TiHfCO (P4/mmm), constrained to the TiHfCN lattice by PBEsol -> basal-plane resistivity scaling figure of merit (ρ_0λ) 7.636 10⁻¹⁶ Ω m², ρλ figure of merit for c-axis transport 9.230 10⁻¹⁶ Ω m²
face-centered cubic metallic silver by PBE -> density of electronic states g(E) within roughly 0.2 eV on either side of the Fermi level 0.274 states/eV per atom, avg. Fermi velocity v_F 13.95 10⁵ m/s, intraband plasma frequency ω_p (isotropic average) 8.990 eV, (ρλ)_avg over directions 8.664 10⁻¹⁶ Ω m² [expt.: plasma energy = 9.1 eV (Drude, interband term separate)]
ordered CdS0.5Se0.5 (P-4m2), (001) plane strained biaxially by -0.8% by PBEsol -> polycrystalline longitudinal sound velocity 3.866 km/s, transverse elastic wave velocity in the polycrystal 1.740 km/s, Θ_D (elastic) 196.4 K
tetragonal zirconium(IV) oxide by HSEsol -> calculated lowest direct bandgap 5.774 eV [expt.: ZrO2 (tetragonal, P42/nmc): smallest direct gap = 5.87 eV (film, nanostructure, 5 nm layers in Al2O3 nanolaminate, Al2O3 absorption subtracted, optical transmission and reflection)]
O3-NaRhO2 by PBEsol (remark: without LO-TO splitting) -> highest-frequency Γ mode without LO–TO splitting 514 cm⁻¹
AlB2P2As (I-4m2) by mBJ (remark: doubtful) -> electron effective mass 0.36 m_0
zinc-blende ZnO, (111) plane strained biaxially by -3% by GW (G0W0 from PBE) -> calculated lowest direct bandgap 1.808 eV [expt.: unstrained ZnO (zinc blende, F-43m): band gap = 3.27 eV]
Nb2CAs MAX phase by PW91 -> density of electronic states g(E) within roughly 0.2 eV on either side of the Fermi level 0.361 states/eV per atom